Computed values

According to r2SCAN+rVV10, La6Sb2As3Se [C2/m] has a Drude plasma energy ħΩ_p of 2.68 eV, an rms band velocity at the Fermi level of 6.19 ×10⁵ m/s, a ρ0 × λ of 43.1 ×10⁻¹⁶ Ω m², a minimum plasma frequency of 2.51 eV, a largest intraband plasma frequency of 2.80 eV and a product of bulk resistivity and mean free path (ρ0λ) along the optimal axis of 38.9 ×10⁻¹⁶ Ω m².